Simulation summary

Crystal & Case & Theory & Bader charge of As (mean over 4 atoms 2.6 Å from the defect's centre) [e] & Bader charge of Ga (mean over 12 atoms 4.1 Å from the defect's centre) [e] & Bader charge of As (one atom 4.7 Å from the defect's centre) [e] \\
\hline
ZB gallium arsenide & $\mathrm{Hf_{Ga}}$, q = +1 & r2SCAN meta-GGA & -0.92 & 0.67 & -0.66 \\